Computed values

Formula & System & Theory & Remark & Binding energy (positive if bound) relative to interstitial H 7.0 Å into the Si (Fermi level at the VBM of Si) [eV] & Binding energy (positive if bound) relative to interstitial H 7.0 Å into the Si (Fermi level at mid-gap of Si) [eV] & Binding energy (positive if bound) relative to interstitial H 7.0 Å into the Si (Fermi level at the CBM of Si) [eV] \\
\hline
Si vacancy with added H near the interface of SiO2 on Si(001) (model 2) & 2.7 Å into the Si from interface 1 & HSE & one site in one model; includes a wider rearrangement of the stack; not checked against measurements & 1.38 & 2.02 & 1.94 \\